Computed values

MgAgCu [Imma], +1% uniaxial strain along [010] by PBEsol -> a 4.962 Å, b-axis length 5.512 Å, lattice parameter c 7.177 Å, theoretical density 6.623 g/cc, average nearest-neighbor distance 2.659 Å, minimum first-shell distance around Ag 2.580 Å
As3PPb6 [R-3m, #166] by PBEsol -> shear modulus (VRH average) 10.56 GPa, polycrystalline Young's modulus (Hill) 29.35 GPa, elastic modulus C11 56.08 GPa, elastic modulus C12 35.83 GPa, elastic modulus C13 38.21 GPa, elastic modulus C33 63.71 GPa
Al5GaP6 [P31m, #157], (0001) plane strained biaxially by +1.6%, remaining dimensions unchanged by PBE -> average nearest-neighbor distance 2.406 Å, minimum first-shell distance around P 2.406 Å, d_max from P to its first coordination shell 2.419 Å
GeS4Sb2, 2D form by LDA -> heat of formation -0.26 eV per atom
CoTe2Zn [P-4m2, #115] by CHGNet 0.3.0+D3(BJ) (machine-learned potential) -> mean atomic volume 24.5 A^3/atom
In3AlO6 [R3], -1.6% biaxial strain in the (0001) plane by PBE -> mean atomic volume 11.8 A^3/atom
Al3AsPSb [P3m1, #156], under 4 GPa by PET-MAD-S 1.6 (machine-learned potential) -> lowest ω_opt(Γ) (< 0 if imaginary) 54.61 cm^-1
2H-CSi, -1% axial strain in the [0001] direction by rSCAN -> theoretical Eg^dir 4.379 eV; vs expt.: unstrained CSi (cubic, F-43m): smallest direct gap = 6.0 eV (300 K)